Simulation summary

r2SCAN run on wurtzite InN in P63mc, Cd substituting for In, 12.5% Cd finished: lattice constant a = 3.554 Å, lattice constant c = 5.754 Å, mean distance from the doped site to its 4 nearest neighbours = 2.236 Å, change in volume per atom = 0.671 %
PBEsol run on tetragonal Hf2ZrTiO8 in P-42m, Ta_{Zr}, 1 in 4 finished: lattice constant a = 5.039 Å, lattice constant c = 5.011 Å, mean distance from the doped site to its 8 nearest neighbours = 2.153 Å, change in volume per atom = -0.559 %